Calculated properties

transition-state theory on ωB97M-V//r²SCAN+rVV10 predicts that HfCl4 adsorbed on a full inhibitor layer of (dimethylamino)trimethylsilane (bound by SiMe3(NMe2) + H* → SiC3H9* + C2H7N; 3.4 per nm²) on amorphous TiO2 with 4.1 OH per nm² (1.46 nm² cell, gas at 10 Pa) (remark: not checked against measurements; it binds more strongly between the inhibitors; one patch of a glass that a learned potential made; rates may be too high at low temperature; with estimated vibrations) has a lg θ_eq for molecular adsorption at 250 °C, with no reactions considered of -8.7.

transition-state theory on HSE06-D3(BJ)//r²SCAN+rVV10 gives bis(cyclopentadienyl)dimethylhafnium adsorbed on a full inhibitor layer of bis(dimethylamino)dimethylsilane (bound by SiMe2(NMe2)2 + H* → SiC4H12N* + C2H7N; 1.7 per nm²), less one molecule per cell, on amorphous HfO2 with 6.7 OH per nm² (1.19 nm² cell, gas at 10 Pa) (remark: not checked against measurements; one patch of a glass that a learned potential made; with estimated vibrations) a lg θ_eq for molecular adsorption at 250 °C, with no reactions considered of -0.9.

transition-state theory on HSE06-D3(BJ)//r²SCAN+rVV10 predicts that AlCl3 adsorbed on methylated amorphous SiO2 (a model of SiOCH), with 2.8 Si-CH3 and 1.4 OH per nm² (1.45 nm² cell, gas at 10 Pa) (remark: not checked against measurements; one patch of a glass that a learned potential made; the slab may have a lower form) has a lg θ_eq for molecular adsorption at 250 °C, with no reactions considered of -0.1.

transition-state theory on r²SCAN+rVV10 predicts that HfI4 adsorbed on a full inhibitor layer of aniline (bound by aniline → C6H6N* + ½ H2; 2.0 per nm²), less one molecule per cell, on bare W(110) (1.48 nm² cell, gas at 10 Pa) (remark: not checked against measurements; with estimated vibrations) has a lg θ_eq for molecular adsorption at 250 °C, with no reactions considered of 0.0.

transition-state theory on HSE06-D3(BJ)//r²SCAN+rVV10 predicts that Mo(CO)6 adsorbed on a full inhibitor layer of acetylacetone (enol) (bound by Hacac + NH2* → C5H7O2* + NH3; 3.4 per nm²) on amorphous Si3N4 with 4.3 NH2 and 4.3 NH per nm² (1.16 nm² cell, gas at 10 Pa) (remark: not checked against measurements; one patch of a glass that a learned potential made; the slab has a lower form; with estimated vibrations) has a lg θ_eq for molecular adsorption at 250 °C, with no reactions considered of -8.5.

transition-state theory on optB88-vdW//r²SCAN+rVV10 gives bis(cyclopentadienyl)cobalt adsorbed on bare Ru(0001) (1.01 nm² cell, gas at 10 Pa) (remark: not checked against measurements) a lg θ_eq for molecular adsorption at 250 °C, with no reactions considered of 0.0.

transition-state theory on r²SCAN+rVV10 predicts that HfCl4 adsorbed on a full inhibitor layer of acetylacetone (enol) (bound by Hacac → C5H7O2* + ½ H2; 3.3 per nm²), less one molecule per cell, on bare Mo(110) (1.54 nm² cell, gas at 10 Pa) (remark: not checked against measurements; with estimated vibrations) has a lg θ_eq for molecular adsorption at 250 °C, with no reactions considered of -0.1.

transition-state theory on optB88-vdW//r²SCAN+rVV10 predicts that acetylacetone (enol) adsorbed on a-Al2O3 (7.2 OH/nm²) (1.11 nm² surface unit cell, gas-phase pressure of 10 Pa) (remark: not checked against measurements; one patch of a glass that a learned potential made; the slab has a lower form) has a lg θ_eq for molecular adsorption at 250 °C, with no reactions considered of -1.0.